Simulation summary

Crystal & Space group & Case & Method & Remark & Maximum zone-center phonon frequency (no LO-TO splitting) [1/cm] \\
\hline
TlTeS & P1 & +2.25% biaxial strain in the (001) plane, other dimensions held & r2SCAN & without LO-TO splitting & 333 \\
Pd2Ag2Zn & I4/mmm & - & HSE06 & without LO-TO splitting & 208 \\
Nb6C3N & R3 & - & MACE-MPA-0 (machine-learned potential) & without LO-TO splitting & 572 \\
La2SH4 & R-3m & - & LDA & without LO-TO splitting & 1146 \\